First-principles data

| crystal | space group | case | theory | remark | result |
|---|---|---|---|---|---|
| Ta₂RuFe | P4/mmm | - | GGA-PBEsol | - | ΔEf -0.3 eV atom⁻¹ |
| ordered In₀.₇₅Al₀.₂₅Sb₀.₅P₀.₅ | Amm2 | - | GGA-PBE | without LO-TO splitting | highest phonon wavenumber at q = 0 (without LO–TO splitting) 339 cm⁻¹ |
| AlNbAs₂Cl₂ | - | two-dimensional crystal, cell parameters taken from AlNbAs₂Br₂ | GGA-PBEsol | doubtful | ionization energy 5.5 eV |
| Ta₂VC₃ | Immm | biaxial ε∥ = -1.2%, (100) plane | GGA-PBE | - | DOS within ~0.2 eV of EF 0.420 states/eV per atom |
| BaSrZn2O2S2 | Amm2 | -0.75% biaxial strain in the (001) plane | GGA-PBEsol | - | conduction-band effective mass 0.43 mₑ |
| ordered Mg₀.₅Zn₀.₅S₀.₅Se₀.₅ | P3m1 | biaxial ε∥ = -1.2%, (0001) plane | GLLB-SC | - | theoretical VBM–CBM gap 3.5 eV |
| ordered Al₀.₅Ga₀.₅As | P3m1 | - | GGA-PBEsol | - | lowest Γ-point phonon frequency excluding acoustic modes (imaginary reported as negative) 61.53 cm⁻¹ |
| PbCaSn₂O₆ | P4/mmm | - | GGA-PBEsol | - | cell volume per atom 13 Å3/atom |
| Ba2OBr2 | Cmmm | - | GGA-PBE | doubtful | hole effective mass (harmonic mean over directions) 2.529 mₑ |
| ordered AgCl₀.₈Br₀.₂ | I4/mmm | - | GGA-PBEsol | - | elastic stiffness constant C13 44.86 GPa; elastic stiffness constant C33 80.03 GPa; elastic stiffness constant C44 5.07 GPa |
| ordered Hf₀.₅Zr₀.₅Sn₂S₆ | - | two-dimensional crystal, εxx = +4%, other strain components zero, x ∥ shortest lattice vector | PBE0@PBE | - | theoretical VBM–CBM gap 2.8 eV |
| ordered In₀.₂Ga₀.₈N | I4̄m2 | - | r²SCAN | - | cell volume per atom 12 Å3/atom |
| Sc₂InAl₃N₆ | Cm | - | PET-OMat-S (machine-learned potential) | - | Voigt–Reuss–Hill shear modulus 119.1 GPa; modulus of elasticity (Hill average) 294.9 GPa; polycrystalline Poisson's ratio ν (Hill average) 0.238; polycrystalline P-wave velocity 8.368 km/s; transverse acoustic velocity vT in polycrystalline form 4.906 km/s; Debye temperature from elastic constants 743.3 K |
| PbMnTe₂ | C2/m | - | MACE-MPA-0 (machine-learned potential) | - | cell volume per atom 30 Å3/atom |
| RuSe2 | Pa-3 | - | AM05 | - | lowest Γ-point phonon frequency excluding acoustic modes (imaginary reported as negative) 134.8 cm⁻¹ |
| W₂MoV₃Si₃ | I4mm | - | PET-MAD-S 1.6 (machine-learned potential) | - | compression modulus 200 GPa |